Simulation summary

*CH3CH2I → *C2H5 + *I on N(CH3)2*-precovered Mo(110), 4.5 N(CH3)2* nm⁻², surface cell area 1.12 nm² | optB88-vdW//rev-vdW-DF2 (remark: the same calculation in rev-vdW-DF2 missed its lab check on clean surfaces' barriers; the layer rearranges into a higher form than its reference, and a lower one may exist; the barrier may be too low, as DFT didn't follow the whole path) | ETS − E(separately adsorbed products) 1.61 eV
the reaction HCOOH* → CHOH* + O* on Ir(211) precovered with 1.6 acac per nm², 1.82 nm² cell, acac: acetylacetonate | RPBE//rev-vdW-DF2 (remark: the layer has a lower arrangement that the search missed; counts from the reactant's rearranged layer; the top may be too high, as its layer is in a higher form than the reactant's; the search may have missed a lower arrangement of the layer) | ETS − E(separately adsorbed products) 1.43 eV
the reaction WCl6* + Si* → WCl5* + SiCl* on Si-terminated tetragonal WSi2(112) precovered with 14.5 Si per nm², 1.24 nm² cell | RPBE//rev-vdW-DF2 (remark: the surface itself rearranges; the layer rearranges into a lower form than its reference; the search may have missed a lower arrangement of the layer) | ETS − E(separately adsorbed products) 2.09 eV
the reaction SiHCl3* → SiHCl2* + Cl* on Ni/Si-terminated NiSi(111) precovered with 8.6 CO per nm², 1.16 nm² cell | r2SCAN+rVV10//rev-vdW-DF2 (remark: the same calculation in rev-vdW-DF2 missed its lab check on clean surfaces' barriers; the surface itself rearranges; the layer rearranges into a higher form than its reference, and a lower one may exist; the barrier may be too high, as the path starts above the reactants' lowest state; further bonds break past the saddle) | ETS − E(separately adsorbed products) 2.68 eV
reaction HCOOH* → HCO* + OH* on Rh(211) precovered with 1.7 (MeCp) per nm², surface cell area 1.78 nm² | optB88-vdW//rev-vdW-DF2 (remark: the same calculation in rev-vdW-DF2 missed its lab check on clean surfaces' barriers; the layer rearranges into a lower form than its reference; the layer has a lower arrangement that the search missed) | ETS − E(separately adsorbed products) 1.11 eV